| crystal | system | theory | remark | Mo 3d5/2 binding energy (referenced to the Fermi level, calibrated to one measured line) [eV] | ΔBE(Mo 3d5/2) vs. the substrate peak [eV] | initial-state term of ΔEB(Mo 3d5/2) relative to the substrate line [eV] | ΔBE_final(Mo 3d5/2) vs. substrate peak [eV] |
|---|---|---|---|---|---|---|---|
| clean Mo(110) surface | surface Mo atom (bonded to 10 Mo, and to B of the adsorbate; level with the adsorbate-free surface's top heavy atom) beside the adsorbed product of the step BCl3 → BCl2* + Cl*, areal coverage of 0.89 per square nanometer | r²SCAN ΔSCF on r²SCAN+rVV10 geometries | its lab check passed, but had no case like this; the product may have lower forms | 227.53 | -0.36 | -0.31 | -0.05 |